DFT results

Y at the (10-12)[1-210] symmetric tilt grain boundary of hcp Ru (one segregated atom for every 0.69 nm² of boundary) was studied in DFT-r2SCAN (remark: not checked against measurements), where its free-surface segregation energy from a substitutional site in bulk Ru (negative if bound) (solute left where the cleavage finds it) equals -2.51 eV.